compound  case  method  remark  lower bound on log₁₀ of the uptake rate on H-passivated SiGe relative to that on Al₂O₃ (T = 400 °C)  lower bound on log₁₀ of the uptake rate on H-passivated SiGe relative to that on Al₂O₃ (T = 500 °C)  lower bound on log₁₀ of the uptake rate on H-passivated SiGe relative to that on Al₂O₃ (T = 600 °C)  upper limit of log10(uptake rate on H-terminated SiGe / uptake rate on Al₂O₃) at 400 °C  upper limit of log10(uptake rate on H-terminated SiGe / uptake rate on Al₂O₃) at 500 °C  upper limit of log10(uptake rate on H-terminated SiGe / uptake rate on Al₂O₃) at 600 °C
Si0.5Ge0.5(100)-(2×1), with one H on each dimer atom versus amorphous Al2O3 with 7.2 OH per nm²  initial uptake of SiH2Cl2 with no inhibitor, precursor at 10 Pa  transition-state theory on ωB97M-V//r2SCAN+rVV10 (no better than guessing on published processes)  r2SCAN+rVV10 missed its lab check on sticking probabilities; first steps on ideal surfaces, not a film's selectivity; one patch of a glass that a learned potential made; the limits are for a further step that takes 1 s or no time; the slab has a lower form; this approach missed its lab check on selectivity; uptake on Al2O3 may be too high  -15.4  -13.7  -12.3  -12.7  -11.4  -10.3